Computed values

[WC] ordered Zr₀.₅Hf₀.₅SeTe, two-dimensional crystal, cell parameters taken from ZrTiSe₂Te₂ (remark: doubtful): work function = 4.8 eV
[r2SCAN] AlNi₂Co₂Si₇ in Fmm2, no. 42: formation energy = -0.4 eV/atom
[HSE06@PBE] LuYO₃ in P3m1, no. 156, ε_biax = +2% in the (112̄0) plane: calculated smallest direct gap = 5.729 eV
[RPBE] Mo₂WTa in P2/m, no. 10, ε_biax = +1% in the (001) plane: volume = 17 Å³/atom
[PBE] ZnCd₂Te₃ in I4̄m2, no. 119: calculated band gap = 0.7 eV
[SCAN] ordered MoS₁.₅Se₀.₅, two-dimensional crystal: mean electron effective mass = 0.44 m_e
[PBEsol] ordered Si₀.₅Ge₀.₅ in Cm, no. 8: calculated band gap = 0.4 eV; vs observed: Si0.5Ge0.5 (alloy, amorphous): optical gap = 1.45 eV (film, hydrogenated a-Si,Ge:H, about 50 at.% Ge, glow discharge, Tauc plot)
[SevenNet-l3i5 (machine-learned potential)] PtNiSi in P63/mmc: volume = 13 Å³/atom